compound & system & functional & remark & C_Q (e²qQ/h) of ¹⁷O [MHz] \\
\hline
am-InGaZnO4 & O atom (bonded to 3 In and 1 Ga; 3.65 Å from the defect) at an O vacancy (charge 0; the missing O was bonded to 1 In and 3 Zn; nearest metals In at 1.6 Å, Zn at 1.8 Å, Zn at 2.2 Å, Zn at 2.6 Å and In at 3.2 Å) & HSE06 on r2SCAN geometries & such values missed their lab check; a learned potential made the glass; the sign means little, as η is near 1 & -1.83 \\